Calculated properties

crystal; system; method; remark; F binding energy, EF at the bottom of the Si conduction band, reference interstitial F 4.7 Å into amorphous Si4O5N2, positive when bound [eV]
oxygen vacancy with added fluorine near the interface between Si4O5N2 and (001) silicon; 1.5 Å deep in a-Si4O5N2, measured from interface 1; r²SCAN; "one site in one model; the passivant doesn't stay bonded at the defect; not checked against measurements"; 0.32